Computed values

crystal	space group	functional	net magnetic moment μ [μB per atom]
MnVTe2	R-3m, #166	r2SCAN+rVV10	0.00